According to HSE06, a Zn atom (bonded to 3 O at 1.97 to 2.15 Å and 1 Ga at 2.48 Å; 1.6 Å from the defect's centre; 1.3 Å into the amorphous In3GaZn2O8 from the interface) at an O vacancy (charge 0; 0.5 Å into the amorphous In3GaZn2O8 from the interface) in a stack of amorphous HfO2 on amorphous In3GaZn2O8 (remark: one small model of the interface) has a q_IAO(Zn) in the ground state of 1.36 e.